Computed values

| Crystal | Theory | Remark | Result |
|---|---|---|---|
| cubic strontium fluoride (110)/cubic cesium lead chloride (100) interface, coincidence cell 2 | r²SCAN+rVV10 with HSE06 band edges | - | valence band offset ΔE_v (positive if lower in CsPbCl₃) -4.73 eV; conduction band offset ΔE_c (positive if lower in CsPbCl₃) 2.79 eV |
| Im-3m V(110) on Fm-3m SnTe(110) | r²SCAN+rVV10 | this method failed a lab check: work of separation | W_sep 2.42 J/m² |